Computed values

At the r2SCAN+rVV10 level, orthorhombic LaPSe(110) surface [Pnma, no. 62] (d<sub>slab</sub> = 10.3 Å) shows an EA of 3.22 eV.
According to DFT-PBEsol, the (010) surface of FeAuSb4 [P21/c] (12.8 Å film) has an electron work function of 4.24 eV.
At the DFT-HSE06 level, monoclinic Sn<sub>2</sub>Au<sub>3</sub>Pd<sub>4</sub>(010) surface [C2/m, no. 12] (d<sub>slab</sub> = 8.3 Å) shows a calculated bandgap energy of 0.00 eV.
According to DFT-r2SCAN, YScTaNbO8 [P2] has a heat of formation of -3.49 eV per atom.